DFT results

Q: What does r²SCAN give for Y6C4Te (Cmcm)?
A: The N_4d(E_F) of Y in states/(eV·Y atom) is 0.18, the N_2p(E_F) of C in states/(eV·C atom) is 0.27, the N_5s(E_F) of Te in states/(eV·Te atom) is 0.005 and the N_5p(E_F) of Te in states/(eV·Te atom) is 0.034.

Task: estimate the r²SCAN result for IrPdZn₅ (P4/mmm).
Answer: N_5d(E_F) of Ir in states/(eV·Ir atom) 0.50, N_4d(E_F) of Pd in states/(eV·Pd atom) 0.13 and N_3d(E_F) of Zn in states/(eV·Zn atom) 0.010

Q: What does r²SCAN give for Zr₃RuRh₂ (P4/mmm)?
A: The N_4d(E_F) of Zr in states/(eV·Zr atom) is 0.69, the N_4d(E_F) of Ru in states/(eV·Ru atom) is 0.51 and the N_4d(E_F) of Rh in states/(eV·Rh atom) is 0.74.

Q: What does r²SCAN give for Nb₅GaGe₂ (I4/mcm)?
A: The N_4d(E_F) of Nb in states/(eV·Nb atom) is 0.37, the N_4s(E_F) of Ga in states/(eV·Ga atom) is 0.007, the N_4p(E_F) of Ga in states/(eV·Ga atom) is 0.042, the N_4s(E_F) of Ge in states/(eV·Ge atom) is 0.005 and the N_4p(E_F) of Ge in states/(eV·Ge atom) is 0.067.

Q: What does r²SCAN give for Y₂RhAu (P4/mmm)?
A: The N_4d(E_F) of Y in states/(eV·Y atom) is 0.53, the N_4d(E_F) of Rh in states/(eV·Rh atom) is 0.48 and the N_5d(E_F) of Au in states/(eV·Au atom) is 0.082.

Task: estimate the r2SCAN+rVV10 result for Ba4GaAs4 (P42/nmc).
Answer: N_5d(E_F) of Ba in states/(eV·Ba atom) 0.23, N_4s(E_F) of Ga in states/(eV·Ga atom) 0.001, N_4p(E_F) of Ga in states/(eV·Ga atom) 0.010, N_4s(E_F) of As in states/(eV·As atom) 0.007 and N_4p(E_F) of As in states/(eV·As atom) 1.39

Task: estimate the r²SCAN result for Nb2VRu5 (Pbam).
Answer: N_4d(E_F) of Nb in states/(eV·Nb atom) 0.20, N_3d(E_F) of V in states/(eV·V atom) 0.33 and N_4d(E_F) of Ru in states/(eV·Ru atom) 0.38

Q: What does r²SCAN give for SrRhCuSb₂ (P4/nmm)?
A: The N_4d(E_F) of Sr in states/(eV·Sr atom) is 0.22, the N_4d(E_F) of Rh in states/(eV·Rh atom) is 0.63, the N_3d(E_F) of Cu in states/(eV·Cu atom) is 0.11, the N_5s(E_F) of Sb in states/(eV·Sb atom) is 0.073 and the N_5p(E_F) of Sb in states/(eV·Sb atom) is 0.41.

Q: What does r²SCAN give for Ni₅SnB (P4/mmm)?
A: The N_3d(E_F) of Ni in states/(eV·Ni atom) is 0.78, the N_5s(E_F) of Sn in states/(eV·Sn atom) is 0.092, the N_5p(E_F) of Sn in states/(eV·Sn atom) is 0.14 and the N_2p(E_F) of B in states/(eV·B atom) is 0.23.

Q: What does r²SCAN give for V₁₄MoRh (P4/mmm)?
A: The N_3d(E_F) of V in states/(eV·V atom) is 1.22, the N_4d(E_F) of Mo in states/(eV·Mo atom) is 0.48 and the N_4d(E_F) of Rh in states/(eV·Rh atom) is 0.31.

Q: What does r²SCAN give for Co₃Ga₁₆ (Ccce)?
A: The N_3d(E_F) of Co in states/(eV·Co atom) is 0.37, the N_4s(E_F) of Ga in states/(eV·Ga atom) is 0.061 and the N_4p(E_F) of Ga in states/(eV·Ga atom) is 0.11.

Task: estimate the r²SCAN result for Ni₆Cu₅Sb (P2/m).
Answer: N_3d(E_F) of Ni in states/(eV·Ni atom) 0.66, N_3d(E_F) of Cu in states/(eV·Cu atom) 0.15, N_5s(E_F) of Sb in states/(eV·Sb atom) 0.044 and N_5p(E_F) of Sb in states/(eV·Sb atom) 0.27

Q: What does r²SCAN give for La₂MnN₄ (Pnma)?
A: The N_5d(E_F) of La in states/(eV·La atom) is 0.10, the N_4f(E_F) of La in states/(eV·La atom) is 0.042, the N_3d(E_F) of Mn in states/(eV·Mn atom) is 0.80 and the N_2p(E_F) of N in states/(eV·N atom) is 0.20.

Task: estimate the r²SCAN result for Y₂Cu₂GeSi (P6̄m2).
Answer: N_4d(E_F) of Y in states/(eV·Y atom) 0.69, N_3d(E_F) of Cu in states/(eV·Cu atom) 0.068, N_4s(E_F) of Ge in states/(eV·Ge atom) 0.004, N_4p(E_F) of Ge in states/(eV·Ge atom) 0.15 and N_3p(E_F) of Si in states/(eV·Si atom) 0.13

Q: What does r²SCAN give for TiIr₅Al₄ (P4/mmm)?
A: The N_3d(E_F) of Ti in states/(eV·Ti atom) is 0.87, the N_5d(E_F) of Ir in states/(eV·Ir atom) is 0.17 and the N_3p(E_F) of Al in states/(eV·Al atom) is 0.056.

Task: estimate the r²SCAN result for LaY₄Al (P4/mmm).
Answer: N_5d(E_F) of La in states/(eV·La atom) 0.71, N_4f(E_F) of La in states/(eV·La atom) 0.083, N_4d(E_F) of Y in states/(eV·Y atom) 0.67 and N_3p(E_F) of Al in states/(eV·Al atom) 0.25

Task: estimate the r2SCAN+rVV10 result for TiSiTe (P4/nmm).
Answer: N_3d(E_F) of Ti in states/(eV·Ti atom) 0.62, N_3p(E_F) of Si in states/(eV·Si atom) 0.13, N_5s(E_F) of Te in states/(eV·Te atom) 0.008 and N_5p(E_F) of Te in states/(eV·Te atom) 0.13

Q: What does r²SCAN give for BaScGa (P4/nmm)?
A: The N_5d(E_F) of Ba in states/(eV·Ba atom) is 0.088, the N_3d(E_F) of Sc in states/(eV·Sc atom) is 0.088, the N_4s(E_F) of Ga in states/(eV·Ga atom) is 0.001 and the N_4p(E_F) of Ga in states/(eV·Ga atom) is 0.26.

Q: What does r²SCAN give for CaPtSn₂ (Cmcm)?
A: The N_3d(E_F) of Ca in states/(eV·Ca atom) is 0.21, the N_5d(E_F) of Pt in states/(eV·Pt atom) is 0.18, the N_5s(E_F) of Sn in states/(eV·Sn atom) is 0.075 and the N_5p(E_F) of Sn in states/(eV·Sn atom) is 0.25.

Task: estimate the r²SCAN result for K₂Cu₃MgF₁₂ (R3̄m).
Answer: N_3d(E_F) of Cu in states/(eV·Cu atom) 0.91 and N_2p(E_F) of F in states/(eV·F atom) 0.13

Q: What does r²SCAN give for Ag₆AuSn (P6̄m2)?
A: The N_4d(E_F) of Ag in states/(eV·Ag atom) is 0.045, the N_5d(E_F) of Au in states/(eV·Au atom) is 0.057, the N_5s(E_F) of Sn in states/(eV·Sn atom) is 0.083 and the N_5p(E_F) of Sn in states/(eV·Sn atom) is 0.56.

Q: What does r²SCAN give for U₄Ni₁₁Ga₂₀ (C2/m)?
A: The N_6d(E_F) of U in states/(eV·U atom) is 0.33, the N_5f(E_F) of U in states/(eV·U atom) is 1.61, the N_3d(E_F) of Ni in states/(eV·Ni atom) is 0.38, the N_4s(E_F) of Ga in states/(eV·Ga atom) is 0.026 and the N_4p(E_F) of Ga in states/(eV·Ga atom) is 0.17.

Task: estimate the r²SCAN result for Fe₅Ni₆Ga (Immm).
Answer: N_3d(E_F) of Fe in states/(eV·Fe atom) 0.64, N_3d(E_F) of Ni in states/(eV·Ni atom) 0.36, N_4s(E_F) of Ga in states/(eV·Ga atom) 0.055 and N_4p(E_F) of Ga in states/(eV·Ga atom) 0.25

Q: What does r²SCAN give for Ba₃Ag₂Ge₃ (Cmcm)?
A: The N_5d(E_F) of Ba in states/(eV·Ba atom) is 0.49, the N_4d(E_F) of Ag in states/(eV·Ag atom) is 0.078, the N_4s(E_F) of Ge in states/(eV·Ge atom) is 0.013 and the N_4p(E_F) of Ge in states/(eV·Ge atom) is 0.86.

Q: What does r²SCAN give for Zr2Mn3Fe (Ama2)?
A: The N_4d(E_F) of Zr in states/(eV·Zr atom) is 0.82, the N_3d(E_F) of Mn in states/(eV·Mn atom) is 0.64 and the N_3d(E_F) of Fe in states/(eV·Fe atom) is 0.74.

Task: estimate the r²SCAN result for TiMo₂Ga₂ (P4/mbm).
Answer: N_3d(E_F) of Ti in states/(eV·Ti atom) 0.58, N_4d(E_F) of Mo in states/(eV·Mo atom) 0.57, N_4s(E_F) of Ga in states/(eV·Ga atom) 0.002 and N_4p(E_F) of Ga in states/(eV·Ga atom) 0.033

Q: What does r²SCAN give for La₂Pt₃Ga₄Sn (P4̄m2)?
A: The N_5p(E_F) of Sn in states/(eV·Sn atom) is 0.24.

Task: estimate the r²SCAN result for Sr2Cu16Zn (R3m).
Answer: N_4d(E_F) of Sr in states/(eV·Sr atom) 0.33, N_3d(E_F) of Cu in states/(eV·Cu atom) 0.083 and N_3d(E_F) of Zn in states/(eV·Zn atom) 0.006

Task: estimate the r²SCAN result for Mg₂RhAg (Fm3̄m).
Answer: N_4d(E_F) of Rh in states/(eV·Rh atom) 0.50 and N_4d(E_F) of Ag in states/(eV·Ag atom) 0.057

Q: What does r²SCAN give for Zr₄Fe₃Al₁₆ (P4/mmm)?
A: The N_4d(E_F) of Zr in states/(eV·Zr atom) is 0.55, the N_3d(E_F) of Fe in states/(eV·Fe atom) is 1.00 and the N_3p(E_F) of Al in states/(eV·Al atom) is 0.14.

Task: estimate the r²SCAN result for Mg₆Ag₅ (Immm).
Answer: N_4d(E_F) of Ag in states/(eV·Ag atom) 0.026

Q: What does r²SCAN give for Hf3Re2Tl (P4/mmm)?
A: The N_5d(E_F) of Hf in states/(eV·Hf atom) is 0.43, the N_5d(E_F) of Re in states/(eV·Re atom) is 0.30, the N_6s(E_F) of Tl in states/(eV·Tl atom) is 0.011 and the N_6p(E_F) of Tl in states/(eV·Tl atom) is 0.25.